[r²SCAN+rVV10] pyridine adsorbed on GaN(10-10), with one OH on each top Ga and one H on each top N, intact molecule, surface coverage 1.01 nm^-2: adsorption-induced deformation energy of the surface = 0.16 eV, deformation energy of the adsorbate = 0.01 eV, ΔE_int of the deformed adsorbate and slab = -0.83 eV, E_c^nl contribution to E_ads = -0.28 eV
[r²SCAN+rVV10] AlEt3 adsorbed on aminated monoclinic HfO2(001), with 3.8 bridging NH2 and 3.8 bridging OH per nm², intact molecule, surface coverage 0.95 nm^-2 (remark: the surface is metastable, as it has a lower form): adsorption-induced deformation energy of the surface = 0.30 eV, deformation energy of the adsorbate = 0.72 eV, ΔE_int of the deformed adsorbate and slab = -2.82 eV, E_c^nl contribution to E_ads = -0.67 eV
[r²SCAN+rVV10] AsH3 adsorbed on bare bixbyite In2O3(111), coverage 0.56 per nm², intact (remark: at best metastable, as a reacted form is lower in r2SCAN+rVV10): adsorption-induced deformation energy of the surface = 0.03 eV, deformation energy of the adsorbate = 0.03 eV, ΔE_int of the deformed adsorbate and slab = -0.67 eV, E_c^nl contribution to E_ads = -0.19 eV, ΔZPE of adsorption = 0.05 eV, highest harmonic wavenumber of the adsorbate = 2275 cm-1
[r²SCAN+rVV10] adsorption of MoCl5 on bare hexagonal La2O3(0001), intact molecule, surface coverage 0.83 nm^-2: adsorption-induced deformation energy of the surface = 1.91 eV, deformation energy of the adsorbate = 1.43 eV, ΔE_int of the deformed adsorbate and slab = -6.96 eV, E_c^nl contribution to E_ads = -0.62 eV, ΔZPE of adsorption = 0.03 eV, highest harmonic wavenumber of the adsorbate = 752 cm-1
[r²SCAN+rVV10] SiMe2Cl2 adsorbed on Si(111), with one H on each top Si atom, intact molecule, surface coverage 0.87 nm^-2: adsorption-induced deformation energy of the surface = 0.00 eV, deformation energy of the adsorbate = 0.00 eV, ΔE_int of the deformed adsorbate and slab = -0.27 eV, E_c^nl contribution to E_ads = -0.22 eV
[r²SCAN+rVV10] hexafluoroacetylacetone (enol) adsorbed on bare wurtzite ZnO(10-10), intact molecule, surface coverage 0.75 nm^-2 (remark: at best metastable, as a reacted form is lower in r2SCAN+rVV10): adsorption-induced deformation energy of the surface = 1.32 eV, deformation energy of the adsorbate = 2.51 eV, ΔE_int of the deformed adsorbate and slab = -5.84 eV, E_c^nl contribution to E_ads = -0.60 eV
[r²SCAN+rVV10] EtOH adsorbed on AlN(0001), with three F for every four top Al atoms, intact molecule, surface coverage 1.00 nm^-2 (remark: the slab has an unscreened polarization field; a bond of the surface opens): adsorption-induced deformation energy of the surface = 0.45 eV, deformation energy of the adsorbate = 0.11 eV, ΔE_int of the deformed adsorbate and slab = -3.18 eV, E_c^nl contribution to E_ads = -0.23 eV
[r²SCAN+rVV10] ZrCl4 on the (0001) surface of low quartz, α-SiO2, with 9.7 F per nm², intact molecule, surface coverage 0.70 nm^-2: adsorption-induced deformation energy of the surface = 0.05 eV, deformation energy of the adsorbate = 0.10 eV, ΔE_int of the deformed adsorbate and slab = -0.64 eV, E_c^nl contribution to E_ads = -0.30 eV, ΔZPE of adsorption = 0.01 eV, highest harmonic wavenumber of the adsorbate = 414 cm-1
[r²SCAN+rVV10] Si(OEt)4 adsorbed on chlorinated rutile TiO2(110), with 2.6 terminal Cl and 2.6 bridging Cl per nm², coverage 0.87 per nm², intact: adsorption-induced deformation energy of the surface = 0.14 eV, deformation energy of the adsorbate = 0.27 eV, ΔE_int of the deformed adsorbate and slab = -1.43 eV, E_c^nl contribution to E_ads = -0.82 eV
[r²SCAN+rVV10] GaMe3 adsorbed on amorphous Ta2O5 with 4.7 OH per nm², coverage 0.79 per nm², intact (remark: one small patch, and a learned potential made the glass; the surface is metastable, as it has a lower form): adsorption-induced deformation energy of the surface = 0.38 eV, deformation energy of the adsorbate = 0.25 eV, ΔE_int of the deformed adsorbate and slab = -1.83 eV, E_c^nl contribution to E_ads = -0.40 eV
[r²SCAN+rVV10] GeH4 adsorbate on a clean InP(110) substrate, intact molecule, surface coverage 0.68 nm^-2: adsorption-induced deformation energy of the surface = 0.01 eV, deformation energy of the adsorbate = 0.02 eV, ΔE_int of the deformed adsorbate and slab = -0.40 eV, E_c^nl contribution to E_ads = -0.16 eV, ΔZPE of adsorption = 0.02 eV, highest harmonic wavenumber of the adsorbate = 2191 cm-1